Calculated properties

With ωB97M-V//r²SCAN+rVV10, we obtain for the reaction O-H* + Ru(EtCp)2 → O-Ru(EtCp)* + EtCpH (Ru(EtCp)2 = bis(ethylcyclopentadienyl)ruthenium) at a full inhibitor layer of butyl(dimethylamino)dimethylsilane (bound by SiMe2(nBu)(NMe2) + H* → SiC6H15* + C2H7N; 0.7 per nm²) on methylated amorphous SiO2 (a model of SiOCH), with 2.8 Si-CH3 and 1.4 OH per nm² (1.45 nm² cell) (remark: not checked against measurements; one patch of a glass that a learned potential made; the slab may have a lower form) a transition-state energy (relative to the separated reactants) of 2.20 eV, an activation barrier (from the adsorbed state) of 2.99 eV, a shift of the transition-state energy by the inhibitor (inhibited less uninhibited surface, each at its best site) of 0.76 eV, a reaction energy (from the separated reactants to the adsorbed products) of 1.27 eV and a reaction energy (from the separated reactants to the separated products) of 2.80 eV.
With r²SCAN+rVV10, we obtain for the reaction [C6H6N]* + Ru(PhEt)(Et-chd) → [C6H6N]Ru(PhEt)* + Et-chd (Ru(PhEt)(Et-chd) = (1-ethyl-1,4-cyclohexadiene)(ethylbenzene)ruthenium) at a full inhibitor layer of aniline (bound by aniline → C6H6N* + ½ H2; 4.5 per nm²) on bare TiN(100) slab (slab cell with a surface area of 1.78 nm²) (remark: not checked against measurements; from a constrained structure, not a true saddle; its electronic state is in doubt) a transition-state energy (relative to the separated reactants) of 5.67 eV and an activation barrier (from the adsorbed state) of 6.27 eV.